Tm3SiN [Cmcm, #63]
functional: DFT-r2SCAN
remark: 4f moments left out
largest atomic magnetic moment: 0.05 Bohr magnetons
saturation magnetisation μ_0M_s: 0.02 T
unsigned degree of spin polarisation at EF: 9 %

mullite-type PrMn2O5
functional: r²SCAN+U
remark: 4f moments left out; the magnetic order is undecided
largest atomic magnetic moment: 3.28 Bohr magnetons
saturation magnetisation μ_0M_s: 0.86 T
ferromagnetic stabilization energy relative to the lowest competing magnetic order: 0.0 meV per magnetic atom

Cs3NiO4 [I-42m]
functional: DFT-r2SCAN
largest atomic magnetic moment: 1.35 Bohr magnetons
saturation magnetisation μ_0M_s: 0.19 T

Nd2CrO4 [I4/mmm]
functional: DFT-r2SCAN
remark: 4f moments left out
largest atomic magnetic moment: 2.85 Bohr magnetons
saturation magnetisation μ_0M_s: 0.00 T
ferromagnetic stabilization energy relative to the lowest competing magnetic order: -125 meV per magnetic atom

LaMnSb [P4/nmm, #129]
functional: DFT-r2SCAN
largest atomic magnetic moment: 3.95 Bohr magnetons
saturation magnetisation μ_0M_s: 0.48 T
unsigned degree of spin polarisation at EF: 2 %
ferromagnetic stabilization energy relative to the lowest competing magnetic order: 23 meV per magnetic atom

Ba2Zn2GaGe [P-6m2, #187]
functional: DFT-r2SCAN
largest atomic magnetic moment: 0.05 Bohr magnetons
saturation magnetisation μ_0M_s: 0.01 T
unsigned degree of spin polarisation at EF: 28 %
ferromagnetic stabilization energy relative to the lowest competing magnetic order: 7 meV per magnetic atom

L21 Co2VSi
functional: DFT-PBE
largest atomic magnetic moment: 1.08 Bohr magnetons
saturation magnetisation μ_0M_s: 0.76 T
unsigned degree of spin polarisation at EF: 82 %
ferromagnetic stabilization energy relative to the lowest competing magnetic order: 46 meV per magnetic atom

Cs2VCl6 [I4/mmm]
functional: r²SCAN+rVV10
remark: the magnetic order is undecided
largest atomic magnetic moment: 0.93 Bohr magnetons
saturation magnetisation μ_0M_s: 0.00 T
ferromagnetic stabilization energy relative to the lowest competing magnetic order: -1 meV per magnetic atom